{"compound": "CaZn₂Si₂O₇·H₂O", "space_group": "Aea2", "method": "r2SCAN meta-GGA", "remark": "without LO-TO splitting", "highest phonon wavenumber at q = 0 (without LO–TO splitting) [1/cm]": 3493}
{"compound": "Sr₂NdBiO₆", "space_group": "P2₁/c", "method": "r2SCAN meta-GGA", "remark": "without LO-TO splitting", "highest phonon wavenumber at q = 0 (without LO–TO splitting) [1/cm]": 644}
{"compound": "Ba₃NiO₄", "space_group": "R3̄", "method": "r2SCAN+U", "remark": "without LO-TO splitting", "highest phonon wavenumber at q = 0 (without LO–TO splitting) [1/cm]": 581}
{"compound": "SrBr2·H2O", "space_group": "Pnma", "method": "r2SCAN meta-GGA", "remark": "without LO-TO splitting", "highest phonon wavenumber at q = 0 (without LO–TO splitting) [1/cm]": 3689}
{"compound": "CuMnCr₄S₈", "space_group": "F4̄3m", "method": "r2SCAN meta-GGA", "remark": "without LO-TO splitting", "highest phonon wavenumber at q = 0 (without LO–TO splitting) [1/cm]": 372}
{"compound": "CuV₃O₈", "space_group": "P1̄", "method": "r2SCAN meta-GGA", "remark": "without LO-TO splitting", "highest phonon wavenumber at q = 0 (without LO–TO splitting) [1/cm]": 933}
{"compound": "BaZr3O4F6", "space_group": "Fm-3m", "method": "r2SCAN meta-GGA", "remark": "without LO-TO splitting", "highest phonon wavenumber at q = 0 (without LO–TO splitting) [1/cm]": 675}
{"compound": "Mg₂HfTiN₄", "space_group": "P2/m", "method": "r2SCAN meta-GGA", "remark": "has imaginary modes; without LO-TO splitting", "highest phonon wavenumber at q = 0 (without LO–TO splitting) [1/cm]": 711}
{"compound": "La₂NTeF", "space_group": "I4̄m2", "method": "r2SCAN meta-GGA", "remark": "without LO-TO splitting", "highest phonon wavenumber at q = 0 (without LO–TO splitting) [1/cm]": 423}
{"compound": "BaSrZn₂F₈", "space_group": "I4̄", "method": "r2SCAN meta-GGA", "remark": "without LO-TO splitting", "highest phonon wavenumber at q = 0 (without LO–TO splitting) [1/cm]": 481}
{"compound": "Ca₃Al₂As₄", "space_group": "C2/c", "method": "r2SCAN meta-GGA", "remark": "without LO-TO splitting", "highest phonon wavenumber at q = 0 (without LO–TO splitting) [1/cm]": 368}
{"compound": "Mg₂NiWO₆", "space_group": "R3", "method": "r2SCAN+U", "remark": "without LO-TO splitting", "highest phonon wavenumber at q = 0 (without LO–TO splitting) [1/cm]": 816}
{"compound": "PbFCl-type NdSeF", "method": "r2SCAN meta-GGA", "remark": "without LO-TO splitting", "highest phonon wavenumber at q = 0 (without LO–TO splitting) [1/cm]": 307}
{"compound": "CrB₄", "space_group": "Immm", "method": "r2SCAN meta-GGA", "remark": "has imaginary modes; without LO-TO splitting", "highest phonon wavenumber at q = 0 (without LO–TO splitting) [1/cm]": 957}
{"compound": "Sr2AgSbO6", "space_group": "P21/c", "method": "r2SCAN meta-GGA", "remark": "without LO-TO splitting", "highest phonon wavenumber at q = 0 (without LO–TO splitting) [1/cm]": 698}
{"compound": "GaP₃O₉", "space_group": "Cc", "method": "r2SCAN meta-GGA", "remark": "without LO-TO splitting", "highest phonon wavenumber at q = 0 (without LO–TO splitting) [1/cm]": 1341}